Simulation summary

## MgSc (#123)
GGA-PBE results
remark: doubtful: it includes the strain energy of another functional's geometry
enthalpy of mixing ΔH<sub>mix</sub> with respect to pure P63/mmc scandium and P63/mmc magnesium: -41.24 meV/atom